DFT results

At the PBEsol level, MgHg2WN4 (I-42m) (remark: doubtful: two programs disagree under PBEsol) shows a G_VRH of 24.34 GPa, a Young's modulus (Voigt–Reuss–Hill average) of 68.55 GPa, a ν_VRH of 0.408, an isotropic aggregate V_P of 4.090 km s⁻¹, a polycrystalline transverse sound velocity of 1.612 km s⁻¹ and a Debye characteristic temperature from elastic data of 221.8 K.
At the PET-OMat-S (machine-learned potential) level, Lu2HfN3 (P-3m1) shows a G_VRH of 155.5 GPa, a Young's modulus (Voigt–Reuss–Hill average) of 374.0 GPa, a single-crystal elastic constant C11 of 411.5 GPa, a single-crystal elastic constant C12 of 105.8 GPa, a single-crystal elastic constant C13 of 110.5 GPa and a single-crystal elastic constant C33 of 411.3 GPa.